We ran ωB97M(2) with measured sublimation enthalpies on the reaction Ru(dmpd)2(g) + 3/2 CH3OH(g) → Ru(s) + 7 C2H4(g) + 3/2 CO(g) (dmpd: 2,4-dimethylpentadienyl) (remark: the same calculation in ωB97M-V missed its lab check) and found that its change in enthalpy on reaction, ΔH, at 298 K is 4.32 eV.

When the reaction Ta((CH3)3CN)(N(CH3)2)3(g) → Ta(s) + CH3C(CH2)CH3(g) + 3 CH3NCH2(g) + 2 H2(g) + 1/2 N2(g) is calculated with CCSD(T) with measured sublimation enthalpies, the change in enthalpy on reaction, ΔH, at 298 K is 5.05 eV.

We ran CCSD(T) with measured sublimation enthalpies on the reaction Rh(EtCp)(cod)(g) + 15/2 N2H4(g) → Rh(s) + 15 HCN(g) + 18 H2(g) (cod: 1,5-cyclooctadiene) and found that its change in enthalpy on reaction, ΔH, at 298 K is 11.38 eV.

We ran ωB97M(2) with measured sublimation enthalpies on the reaction MoCl4(g) + 2 HCOOH(g) → Mo(s) + 2 CO2(g) + 4 HCl(g) (remark: the same calculation in ωB97M-V missed its lab check) and found that its change in enthalpy on reaction, ΔH, at 298 K is -0.65 eV.

We ran ωB97M(2) with measured sublimation enthalpies and rev-vdW-DF2's formation energy of the solid on the reaction Ni(CH2CHCH2)Cp(g) + SiH3CH3(g) → NiSi(s) + CpH(g) + CH3CHCH2(g) + 1/2 H2(g) + CH3(g) (remark: the same calculation in ωB97M-V missed its lab check) and found that its change in enthalpy on reaction, ΔH, at 298 K is 1.38 eV.

When the reaction Sc(MeCp)3(g) + 3 Al(C2H5)3(g) → Al3Sc(s) + 3 cyclo[C(CH2)CHCHCHCH](g) + 9 C2H4(g) + 6 H2(g) is calculated with ωB97M-V with measured sublimation enthalpies and rev-vdW-DF2's formation energy of the solid (remark: this method missed its lab check), the change in enthalpy on reaction, ΔH, at 298 K is 12.98 eV.

When the reaction 5 TaF5(g) + 37/8 Si2Cl6(g) + 111/8 H2(g) → Ta5Si3(s) + 25/4 SiF4(g) + 111/4 HCl(g) is calculated with ωB97M(2) with measured sublimation enthalpies and rev-vdW-DF2's formation energy of the solid (remark: the same calculation in ωB97M-V missed its lab check), the change in enthalpy on reaction, ΔH, at 298 K is 8.64 eV.

When the reaction Ni(PF3)4(g) + Si2Cl6(g) + 3 H2(g) → NiSi2(s) + 4 PF3(g) + 6 HCl(g) is calculated with ωB97M-V with measured sublimation enthalpies and rev-vdW-DF2's formation energy of the solid (remark: this method missed its lab check), the change in enthalpy on reaction, ΔH, at 298 K is 4.35 eV.

We ran ωB97M(2) with measured sublimation enthalpies on the reaction Ir(EtCp)(chd)(g) + 9/4 CH3OH(g) → Ir(s) + 13/2 C2H4(g) + 9/4 CO(g) (chd: 1,3-cyclohexadiene) (remark: the same calculation in ωB97M-V missed its lab check) and found that its change in enthalpy on reaction, ΔH, at 298 K is 4.60 eV.

We ran ωB97M-V with measured sublimation enthalpies and rev-vdW-DF2's formation energy of the solid on the reaction Ta(N(CH3)2)5(g) + Si2Cl6(g) + 1/2 H2(g) → TaSi2(s) + 5 HCN(g) + 5 CH4(g) + 6 HCl(g) (remark: this method missed its lab check) and found that its change in enthalpy on reaction, ΔH, at 298 K is 8.29 eV.

We ran ωB97M-V with measured sublimation enthalpies and rev-vdW-DF2's formation energy of the solid on the reaction RuCl2(CO)3(g) + 8 Al(CH3)3(g) → RuAl6(s) + 2 AlCl(g) + 3 CO(g) + 24 CH3(g), per RuCl2(CO)3 consumed (remark: this method missed its lab check) and found that its change in enthalpy on reaction, ΔH, at 298 K is 41.51 eV.

When the reaction 1/2 [CoCl2]2(g) + 8 SiH2Cl2(g) → CoSi2(s) + 6 SiHCl3(g) + 5 H2(g) is calculated with ωB97M-V with measured sublimation enthalpies and rev-vdW-DF2's formation energy of the solid (remark: this method missed its lab check), the change in enthalpy on reaction, ΔH, at 298 K is -3.83 eV.

When the reaction 3 IrCl(CO)3(g) + 13/2 SiH3N(CH3)2(g) → Ir3Si5(s) + 13/2 CH3NCH2(g) + 3/2 SiCl2(g) + 9 CO(g) + 13 H2(g) is calculated with ωB97M(2) with measured sublimation enthalpies and rev-vdW-DF2's formation energy of the solid (remark: the same calculation in ωB97M-V missed its lab check), the change in enthalpy on reaction, ΔH, at 298 K is 8.81 eV.

We ran CCSD(T) with measured sublimation enthalpies and rev-vdW-DF2's formation energy of the solid on the reaction TiI4(g) + 4 SiH3N(CH3)2(g) → TiSi2(s) + 4 CH3NCH2(g) + 2 SiI2(g) + 8 H2(g), per TiI4 consumed and found that its change in enthalpy on reaction, ΔH, at 298 K is 7.54 eV.

When the reaction Cu(P(CH3)3)Cp(g) → Cu(s) + P(CH3)3(g) + 5/2 C2H2(g) is calculated with ωB97M-V with measured sublimation enthalpies (remark: this method missed its lab check), the change in enthalpy on reaction, ΔH, at 298 K is 4.51 eV.